| formula | space group | case | theory | result |
|---|---|---|---|---|
| HfPd6Y | P6_3/mmc, No. 194 | (0001) surface | the study of adsorption in HSE06 (starting from r²SCAN's structures) | DFT-HSE06 adsorption energy of atomic oxygen -0.07 eV |
| C2Cd4V3 | R-3m, No. 166 | (0001) surface | the study of adsorption in HSE06 (starting from r²SCAN's structures) | DFT-HSE06 adsorption energy of atomic oxygen 1.81 eV |
| β-MoB2 | R-3m | (10-14) surface | the study of adsorption in HSE06 (starting from r²SCAN's structures) | DFT-HSE06 adsorption energy of atomic oxygen -0.80 eV |
| L12 AuCu3 | Pm-3m, No. 221 | (111) surface | the study of adsorption in HSE06 (starting from r²SCAN's structures) | DFT-HSE06 adsorption energy of atomic oxygen 1.44 eV; energy of adsorption of OH from the Heyd–Scuseria–Ernzerhof (HSE06) functional 0.30 eV; HSE06 adsorption energy of O relative to that of OH 1.14 eV |
| Ag2CdS2Se2Sn | Pc, No. 7 | (010) surface | the study of adsorption in HSE06 (starting from r²SCAN+rVV10's structures) | DFT-HSE06 adsorption energy of atomic oxygen 2.51 eV; DFT-HSE06 adsorption energy of atomic sulfur 0.94 eV; difference in adsorption energies (O minus S) at the HSE06 level 1.57 eV |
| AsGaSc2 | Cmcm, No. 63 | (010) surface | the study of adsorption in HSE06 (starting from r²SCAN's structures) | DFT-HSE06 adsorption energy of atomic oxygen 0.15 eV |
| Al4Zn | R-3m, No. 166 | (0001) surface | the study of adsorption in HSE06 (starting from r²SCAN's structures) | DFT-HSE06 adsorption energy of atomic oxygen 0.36 eV |
| CGa2Mo2 | P6_3/mmc, No. 194 | (0001) surface | the study of adsorption in HSE06 (starting from r²SCAN's structures) | DFT-HSE06 adsorption energy of atomic oxygen -0.43 eV; DFT-HSE06 adsorption energy of atomic carbon 1.92 eV; difference in adsorption energies (C minus O) at the HSE06 level 2.35 eV |
| GePb2Y | Cmcm, No. 63 | (010) surface | the study of adsorption in HSE06 (starting from r²SCAN's structures) | DFT-HSE06 adsorption energy of atomic oxygen 0.17 eV |
| Sr3AlN3 | P21/c | (100) surface | the study of adsorption in HSE06 (starting from r²SCAN+rVV10's structures) | DFT-HSE06 adsorption energy of atomic oxygen 0.32 eV; DFT-HSE06 adsorption energy of atomic sulfur -2.31 eV; difference in adsorption energies (O minus S) at the HSE06 level 2.63 eV |
| Au3Y | Pmmn, No. 59 | (201) surface | the study of adsorption in HSE06 (starting from r²SCAN's structures) | DFT-HSE06 adsorption energy of atomic oxygen 0.64 eV |
| Cd4Te5Zn | I-4, No. 82 | (120) surface | the study of adsorption in HSE06 (starting from r²SCAN+rVV10's structures) | DFT-HSE06 adsorption energy of atomic oxygen 2.09 eV; DFT-HSE06 adsorption energy of atomic sulfur 0.78 eV; difference in adsorption energies (O minus S) at the HSE06 level 1.31 eV |
| thallium bismuth sulfide (TlBiS2) | Fd-3m, No. 227 | (100) surface | the study of adsorption in HSE06 (starting from r²SCAN's structures) | DFT-HSE06 adsorption energy of atomic oxygen 2.14 eV; DFT-HSE06 adsorption energy of atomic sulfur 0.89 eV; difference in adsorption energies (O minus S) at the HSE06 level 1.25 eV |
| wurtzite-derived Zn2SbN3 | Cmc21 | (100) surface, slab: large | the study of adsorption in HSE06 (starting from r²SCAN+rVV10's structures) | DFT-HSE06 adsorption energy of atomic oxygen 2.72 eV; DFT-HSE06 adsorption energy of atomic sulfur 0.39 eV; difference in adsorption energies (O minus S) at the HSE06 level 2.33 eV |
| AsGa2Sb | I-42d, No. 122 | (110) surface | the study of adsorption in HSE06 (starting from r²SCAN+rVV10's structures) | DFT-HSE06 adsorption energy of atomic oxygen 0.94 eV; DFT-HSE06 adsorption energy of atomic sulfur -0.20 eV; difference in adsorption energies (O minus S) at the HSE06 level 1.13 eV |
| TaAg6Al2 | I4/mmm | (109) surface | the study of adsorption in HSE06 (starting from r²SCAN's structures) | DFT-HSE06 adsorption energy of atomic oxygen -1.76 eV |
| AlIn7P8 | F-43m, No. 216 | (110) surface | the study of adsorption in HSE06 (starting from r²SCAN+rVV10's structures) | DFT-HSE06 adsorption energy of atomic oxygen 0.13 eV; DFT-HSE06 adsorption energy of atomic sulfur 0.07 eV; difference in adsorption energies (O minus S) at the HSE06 level 0.06 eV |
| Au5Ge3La2 | Ibam, No. 72 | (101) surface | the study of adsorption in HSE06 (starting from r²SCAN's structures) | DFT-HSE06 adsorption energy of atomic oxygen -0.19 eV |
| AsCuSe | Pbcn, No. 60 | (100) surface | the study of adsorption in HSE06 (starting from r²SCAN's structures) | DFT-HSE06 adsorption energy of atomic oxygen 1.40 eV; DFT-HSE06 adsorption energy of atomic sulfur 0.74 eV; difference in adsorption energies (O minus S) at the HSE06 level 0.67 eV |
| wurtzite-derived Mg2N3Sb | Cmc2_1, No. 36 | (100) surface | the study of adsorption in HSE06 (starting from r²SCAN+rVV10's structures) | DFT-HSE06 adsorption energy of atomic oxygen 1.91 eV; DFT-HSE06 adsorption energy of atomic sulfur -0.26 eV; difference in adsorption energies (O minus S) at the HSE06 level 2.17 eV |
| CdTe4Zn3 | I-42m, No. 121 | (102) surface | the study of adsorption in HSE06 (starting from r²SCAN+rVV10's structures) | DFT-HSE06 adsorption energy of atomic oxygen 2.07 eV; DFT-HSE06 adsorption energy of atomic sulfur 0.75 eV; difference in adsorption energies (O minus S) at the HSE06 level 1.33 eV |
| Cu7MgV10 | C2/m, No. 12 | (001) surface | the study of adsorption in HSE06 (starting from r²SCAN's structures) | DFT-HSE06 adsorption energy of atomic oxygen 0.47 eV |
| Ba3Se2SrTe2 | R-3m, No. 166 | (01-18) surface | the study of adsorption in HSE06 (starting from r²SCAN+rVV10's structures) | DFT-HSE06 adsorption energy of atomic oxygen 1.66 eV; DFT-HSE06 adsorption energy of atomic sulfur 0.33 eV; difference in adsorption energies (O minus S) at the HSE06 level 1.33 eV |
| AgAl4 | R-3m, No. 166 | (0001) surface | the study of adsorption in HSE06 (starting from r²SCAN's structures) | DFT-HSE06 adsorption energy of atomic oxygen -1.95 eV |
| O9Rb2Si3Ti | P6_3/m, No. 176 | (10-10) surface, slab: large | the study of adsorption in HSE06 (starting from r²SCAN's structures) | DFT-HSE06 adsorption energy of atomic oxygen 3.83 eV; energy of adsorption of H2O from the Heyd–Scuseria–Ernzerhof (HSE06) functional -0.69 eV; HSE06 adsorption energy of O relative to that of H2O 4.52 eV |
| YSn2Ge | Cmcm | (041) surface | the study of adsorption in HSE06 (starting from r²SCAN's structures) | DFT-HSE06 adsorption energy of atomic oxygen -0.87 eV |
| NiO | Fm-3m | (100) surface | the study of adsorption in HSE06 (starting from r²SCAN's structures) | DFT-HSE06 adsorption energy of atomic oxygen 3.85 eV; energy of adsorption of OH from the Heyd–Scuseria–Ernzerhof (HSE06) functional 1.94 eV; HSE06 adsorption energy of O relative to that of OH 1.91 eV |
| BaPtSe2 | Cmcm, No. 63 | (110) surface | the study of adsorption in HSE06 (starting from r²SCAN+rVV10's structures) | DFT-HSE06 adsorption energy of atomic oxygen 1.38 eV; DFT-HSE06 adsorption energy of atomic sulfur 0.33 eV; difference in adsorption energies (O minus S) at the HSE06 level 1.05 eV |
| MgNiO10SnTi3 | P2/m, No. 10 | (011) surface, slab: large | the study of adsorption in HSE06 (starting from r²SCAN's structures) | DFT-HSE06 adsorption energy of atomic oxygen 3.13 eV |
| GeIn2N4Zn | Pna2_1, No. 33 | (010) surface | the study of adsorption in HSE06 (starting from r²SCAN's structures) | DFT-HSE06 adsorption energy of atomic oxygen 2.19 eV; DFT-HSE06 adsorption energy of atomic sulfur -0.32 eV; difference in adsorption energies (O minus S) at the HSE06 level 2.51 eV |
| Ca3GeSiSr | R-3m, No. 166 | (0001) surface | the study of adsorption in HSE06 (starting from r²SCAN's structures) | DFT-HSE06 adsorption energy of atomic oxygen -0.53 eV; DFT-HSE06 adsorption energy of atomic sulfur -1.96 eV; difference in adsorption energies (O minus S) at the HSE06 level 1.43 eV |
| AgNb3 | C2/m, No. 12 | (001) surface | the study of adsorption in HSE06 (starting from r²SCAN's structures) | DFT-HSE06 adsorption energy of atomic oxygen 2.32 eV |